rev-vdW-DF2 gives an ordered monolayer of the amine C12H27N (R-NH2 → RNH2*, R = dodecyl) on bare tetragonal SrTiO3(001), TiO2-ended (3.3 molecules per square nanometre, with 1 in the computational cell) (remark: not checked against measurements) an average reaction energy per adsorbate (uncoated surface and gas as reference, negative = favourable) of -2.08 eV and an areal reaction energy ΔE/A (uncoated surface and gas as reference, ΔE < 0 favorable) of -6.9 eV/nm².

LAK on r2SCAN geometries gives a Ga atom (bonded to 4 O at 1.81 to 1.87 Å) (the higher in coupling of 2 such) in amorphous 1:3:2 indium-gallium-zinc oxide (undefected host, quenched structure no. 8) (remark: such values missed their lab check; a learned potential made the glass) a C_Q (e²qQ/h) of ⁷¹Ga of 14.8 MHz.

HSE06 on r2SCAN geometries gives the O atom (of those within 4 Å) whose 1s level changes most at interstitial H (charge -1) in amorphous In-Zn oxide (In:Zn = 1:2) (remark: such values missed their lab check; a learned potential made the glass; some sites may ionize in a larger cell; some sites aren't minima in HSE06; some sites include a lasting rearrangement of the glass; most sites probably have a lower form) an average magnitude of C_Q = e²qQ/h for ¹⁷O over the 8 sites with a bonding environment of 1 In and 3 Zn of 2.58 MHz.

PW6B95-D3(BJ)//ωB97X-D3(BJ) predicts that the pre-reactive complex of the abstraction RhCl(CO)2 + GeH3 → Rh(CO)2 + GeH3Cl in the gas phase (doublet spin state) (remark: not checked against measurements) has a relative enthalpy at 298 K (vs. separated reactants) of -146.4 kJ mol⁻¹.

r2SCAN on HSE06 geometries gives Ge on P's site in zinc-blende InP (F-43m) (charge 0, spin 1/2, about C1 symmetry, nucleus: In with 3 P at 2.56 to 2.58 Å and 1 Ge at 2.58 Å, 2.58 Å from the atom with the most spin) (remark: sensitive to the k-mesh) a Voronoi spin population of the atom of 0.004 electrons.

HSE06 ΔSCF on HSE06+D3(BJ) geometries predicts that an S atom (bonded to 3 Mo at 2.37 to 2.38 Å; 2.8 Å from the defect's centre; 1.5 Å into the monolayer MoS2 from the interface) at an S vacancy with added 2 F (charge -1; spin moment 1 μB; 0.7 Å into the monolayer MoS2 from the interface) in a stack of amorphous SiO2 film on a monolayer of MoS2 (remark: atoms' shifts narrowly missed their lab check; one small model of the interface; the mean of any spin-split line; includes a wider rearrangement of the stack; atoms move off their sites) has a ΔBE (S 2p, same atom, with defect minus without) of -0.34 eV.

rev-vdW-DF2 gives the band of the Zr-O stretch of O bonded to Hf and Zr (mixed with the antisymmetric Zr-O stretch of O bonded to Hf and three Zr; one mode per cell) at the reacting site after the step O-HfCl3* + H2O → O-HfCl2(OH)* + HCl (earlier: HfCl4 binds at O-H and loses Cl as HCl) on OH-terminated monoclinic ZrO2(-111) (4.5 bridging OH nm⁻²) (computational cell 1.3 nm² in area) (remark: the product may have lower forms) an average bond length for the stretching mode of 2.000 Å.

r2SCAN on HSE06 geometries gives Ir on Hf's site in monoclinic HfO2 (P21/c) (charge -2, spin 1/2, about C1 symmetry, nucleus: O with 1 Ir at 1.93 Å and 2 Hf at 2.01 to 2.12 Å, 1.93 Å from the atom with the most spin) (remark: this charge is never the stable one) an oxygen-17 quadrupole coupling constant (QCC) of -3.36 MHz and a Voronoi spin population of the atom of 0.100 electrons.

r2SCAN on HSE06 geometries gives Ni on Al's site in wurtzite AlN (P63mc) (charge -2, spin 1/2, about Cs symmetry, nucleus: N with 4 Al at 1.88 to 1.90 Å, 3.18 Å from the atom with the most spin) a ¹⁴N nuclear quadrupole coupling constant of -0.07 MHz and a Voronoi spin population of the atom of 0.009 electrons.

r2SCAN+rVV10 on r2SCAN geometries gives an Co atom inserted into amorphous Si4O5N2 (+1 charge state, average over supercells) (remark: not checked against measurements; a learned potential made the glass) a ΔE‡ for 10 Å migration from the lowest-energy site of 1.69 eV.

HSE06 predicts that a defect pair of Zn on the In site and Ti on the In site (Zn_{In}–Ti_{In}) in bixbyite indium oxide (Ia-3, no. 206) (charge +1, spin 1/2, on the In site with 6 O at a mean 2.19 Å and the In site with 6 O at a mean 2.19 Å, about C1 symmetry, nucleus: In with 6 O at 2.12 to 2.26 Å, 2.26 Å from the atom with the most spin) (remark: a lower, rearranged state exists; the isotropic part lacks core polarization) has a ¹¹⁵In isotropic hyperfine constant of -57.1 MHz and an axial component of the ¹¹⁵In hyperfine tensor, (A∥ − a_iso)/2 of -2.24 MHz.

RPBE//r2SCAN+rVV10 predicts that initially clean ZrN(100) after adsorption of 4.8 H atoms per nm² (periodic surface cell, 0.84 nm² in area) (remark: a rebuilt layer, which a real surface needn't reach) has a work function of 3.54 eV and a Φ(modified) − Φ(unmodified) of 1.42 eV.